α-quartz silica, sulfur–zirconium defect pair (SO–ZrSi), charge +3, spin 1/2, about C1 symmetry, nucleus: S with 1 O at 1.58 Å and 1 Si at 2.34 Å, part of the defect and with the most spin by DD-PBE0 on HSE06 geometries (remark: the isotropic part lacks core polarization) -> isotropic component of the sulfur-33 hyperfine interaction 49.3 MHz, anisotropic ³³S hyperfine parameter b (A∥ = a + 2b) 83.6 MHz